First-principles data

| formula | space group | functional | remark | relative energy vs. the R-3 ordering with 25% heteroatomic pairs [meV per atom] |
|---|---|---|---|---|
| LiNbO3-type zinc metatitanate | R3c, No. 161 | MS-PBEl | doubtful: it includes the strain energy of another functional's geometry | 27.61 |